Calculated properties

DFT-PBE run on IrPtPd2Si4 (space group Pm) finished: ⟨d⟩ from the Ir site to its 6 NNs = 2.471 Å
DFT-PBEsol run on RuPdIr₂Ge₄ (space group Pm) finished: ⟨d⟩ from the Ir site to its 6 NNs = 2.525 Å
DFT-PBE run on IrNi₃Si₄ (space group Pm) finished: ⟨d⟩ from the Ir site to its 6 NNs = 2.434 Å